Simulation summary

Crystal & Symmetry & Functional & Result \\
\hline
Sr-Pt compound Sr$_{2}$Pt & Pnma & r²SCAN & width of the hyperbolic range of photon energy 0.00 eV; chroma C* 33; lightness L* 79; redness a* -5; yellowness b* 32; least plasma energy over polarisations 1.89 eV \\
AsOBr & P2$_{1}$ & evGW0 from PBE & least direct gap by evGW0 3.73 eV \\
CaSiP$_{2}$ & I$\bar{4}$2d & r²SCAN & formation energy -0.80 eV/atom \\
NaVO$_{2}$F$_{2}$ & P2$_{1}$ & r²SCAN & electronic permittivity 3.19; lowest optical vibration 74 cm⁻¹; highest vibration at Γ, with the longitudinal shift 1095 cm⁻¹; frequency of Na in step with its own copies 200 cm⁻¹ \\